Compound; Space group; Functional; Result
ScZrRu; Cmcm, no. 63; r²SCAN; "absolute value of the nuclear quadrupole coupling constant of zirconium 31.5 MHz; highest nuclear quadrupole resonance frequency of zirconium 9.44 MHz; zz component of the Ru electric-field-gradient tensor in its principal axis system -8.19 ×10²¹ V/m²; asymmetry parameter of the electric field gradient at Ru 0.83; absolute value of the nuclear quadrupole coupling constant of ruthenium 91.0 MHz; highest nuclear quadrupole resonance frequency of ruthenium 24.7 MHz"
Gd3CoNi; C2/m, no. 12; r²SCAN; "interband contribution to ε2 at 3 eV 12; interband contribution to ε2 at 5 eV 5.9"
Na2Sr3PuO6; C2/m; r²SCAN; "electron mass 9° off the [101] direction 9.3 m_0; electron effective mass along the b axis 26 m_0; electron mass 9° off the [10−1] direction 32 m_0"
thorium(IV) selenide; Pnma, no. 62; r2SCAN+rVV10; "Bader partial charge averaged over Th sites 2.24 e; Bader partial charge averaged over Se sites -1.12 e"
C5H3CoN8NaO2; C2/c; r2SCAN+rVV10; "hole density-of-states effective mass 8.1 m_0; effective valence band density of states (300 K) 5.8e+20 per cm³; valence-band separation Ev1 − Ev2 within the VBM spin channel 0.17 eV"
CrRh2Te4; C2/m, no. 12; r²SCAN; "Bader partial charge averaged over Cr sites 0.93 e; Bader partial charge averaged over Rh sites -0.18 e; Bader partial charge averaged over Te sites -0.14 e"
KCaAsCl6; P312, no. 149; r2SCAN+rVV10 shifted to the HSE06 gap; "n⊥c (λ = 589 nm) 1.93; nc(589 nm) 1.91"
RuOF; P4_2/m, no. 84; r²SCAN; "avg. Bader vol. (Ru) 12.3 Å3; avg. Bader vol. (O) 10.6 Å3; avg. Bader vol. (F) 11.6 Å3"